1. K₃MgCd₂Cl₉ (space group P-3m1): r2SCAN+rVV10 hole mass (in the ab plane) 2.5 m_e, hole mass (along c) 3.6 m_e
2. β-PbAlO(BO₃): r²SCAN hole mass (along b) 0.91 m_e, hole mass (along c) 1.4 m_e, hole mass (along a) 2.4 m_e
3. C₆H₄Cl₂N₂NiS (space group Pmma): r2SCAN+rVV10 hole mass (along b) 0.86 m_e, hole mass (along a) 5.5 m_e
4. ordered Sc₀.₂₅Al₀.₇₅N (space group Cm): r²SCAN hole mass (at 4° from c) 1.9 m_e, hole mass (along b) 5.7 m_e, hole mass (at 4° from the normal to the bc plane) 21 m_e